MoPt2Si3 [Pmc2_1], neutral Pt vacancy (VPt), at the Pt-rich extreme / r2SCAN meta-GGA / formation enthalpy: 2.5 eV
CaAl4 [I4/mmm], (101) surface / r²SCAN+rVV10 / surface energy γ: 1.0 J/m2
NaNi4As3 [P4/mmm], (001)-oriented surface, spin-paired calculation / r2SCAN meta-GGA / surface energy γ: 0.5 J/m2
As4S4 (tetraarsenic tetrasulfide) [C2/c], Na in an interstitial position (Na_i) / the study of a defect (r²SCAN+rVV10, against HSE06's band edges) / ΔH_f of the defect at E_F = E_VBM + E_g/2 in its most favorable growth limit: 1.25 eV / interstitial E_f at E_F = E_g/2 (elemental chemical potential): -0.98 eV
Fe2Co2Al [R-3m] / r2SCAN meta-GGA / density: 7.43 g cm⁻³ / formation energy with respect to competing phases: 17 meV/atom / E_coh: 4.78 eV per atom / electronic density of states at the Fermi level N(E_F): 0.36 per eV per atom
La2GaN3 [C2/c], (10-1)-oriented surface / r2SCAN meta-GGA / surface energy γ: 1.1 J/m2
BiIn3S6 [P2_1/m], (30-1)-oriented surface / r²SCAN+rVV10 / surface energy γ: 0.4 J/m2
La4ThBi5 [I4/m] / r²SCAN+rVV10 / density: 8.53 g cm⁻³ / formation energy with respect to competing phases: 0 meV/atom / E_coh: 4.81 eV per atom / electronic density of states at the Fermi level N(E_F): 0.28 per eV per atom
NaNi2O4 [P2/m] / r2SCAN meta-GGA / bulk modulus K: 99 GPa
Ce3Os2Ge7 [Cmmm] / r2SCAN meta-GGA / formation energy: -0.6 eV per atom
SnGeNb2(PO4)6 [R3], (10-14)-oriented surface / r2SCAN meta-GGA (remark: may be polar) / surface energy γ: 1.4 J/m2
Ra4CoO6 [R-3c] / r2SCAN meta-GGA / density: 8.78 g cm⁻³ / E_coh: 4.68 eV per atom
Li2MoO4 [R-3], (01-12) surface / r2SCAN meta-GGA / surface energy γ: 0.5 J/m2
TaVW [P4/nmm], dilute Cu solute / r2SCAN meta-GGA / solution energy of Cu: 0.47 eV / E_sol(Cu) at the solubility limit: 0.47 eV / lattice volume change per dissolved copper atom: -3.2 Å^3 / solution enthalpy difference (at saturation minus from the element): 0.00 eV
CaNiIn2 [Cmcm], (130)-oriented surface, spin-paired calculation / r2SCAN meta-GGA / electron work function: 3.7 eV
Zr3SnO8 [P-1] / r2SCAN meta-GGA / ε(0): 20
Rb8Li8Mg7MoO16 [P1] / r2SCAN meta-GGA / bulk modulus K: 54 GPa
PbCdTe2 [R-3m] / HSE06 hybrid DFT / computed electronic band gap: 0.1 eV
Mg4ZnSe5 [P21] / r²SCAN+rVV10 (remark: no self-trapped carrier was found) / E_ST (hole): 0.00 eV
La3Pd4 [R-3] / DFT (PBEsol) / atomic volume: 23 Å^3/atom
Ta8Nb3W2 [P-1], (011)-oriented surface / r2SCAN meta-GGA / surface energy γ: 2.8 J/m2
ScAsTe [Pnma] / r2SCAN meta-GGA / density: 6.09 g cm⁻³ / formation energy with respect to competing phases: 51 meV/atom / E_coh: 4.15 eV per atom
Fe2Ir3 [R-3m], dilute limit of In doping / r2SCAN meta-GGA / solution energy of In: 0.23 eV / E_sol(In) at the solubility limit: 0.64 eV / lattice volume change per dissolved indium atom: 6.6 Å^3
ZrV2C [Cmmm] / r²SCAN+rVV10 / shear modulus: 64 GPa / elastic modulus (E): 169 GPa